Simulation summary

r2SCAN predicts that K2Zn(NH2)4 (P21/c) has a net moment of 0.00 μB per atom.

r2SCAN predicts that β-Li2TiO3 has a net moment of 0.00 μB per atom.

r2SCAN predicts that CuAu-ordered Ga0.5Al0.5As (P-4m2, no. 115) has a net moment of 0.00 μB per atom.

r2SCAN+rVV10 gives Cd2AsBr (I-42d, no. 122) a net moment of 0.00 μB per atom.

r2SCAN+rVV10 gives Ho5PdSb2 (Pnma) (remark: 4f moments left out; the magnetic order is undecided) a net moment of 0.11 μB per atom.

r2SCAN+rVV10 gives Hf2Al (I4/mcm, no. 140) a net moment of 0.00 μB per atom.

r2SCAN+rVV10 predicts that TaGa (Cmcm, no. 63) has a net moment of 0.00 μB per atom.

r2SCAN gives Nd2Ni2Al (Immm) (remark: 4f moments left out) a net moment of 0.00 μB per atom.